First-principles data

With r²SCAN, we obtain for AgCu2PS4 (Pmn21) (+0.8% uniaxial strain along [010]) a V/N of 19 Å³ per atom.
Calculations on Zn3S2Se (Immm) with LDA yield a V/N of 16 Å³ per atom.
With HISS+SOC, we obtain for In3SbSe2 (Fmmm) a V/N of 26 Å³ per atom.
Calculations on Ag2In2STe3 (C2) (at 1.5 GPa) with GGA-PBEsol yield a V/N of 30 Å³ per atom.